SiHMe3 adsorbed on amorphous Al2O3 with 7.2 OH per nm², associative (non-dissociative) adsorption at 0.90 nm⁻² | rev-vdW-DF2//r2SCAN+rVV10 (remark: not checked against measurements; one small patch, and a learned potential made the glass; the surface is metastable, as it has a lower form) | energy of adsorption, negative when adsorption is favorable -0.50 eV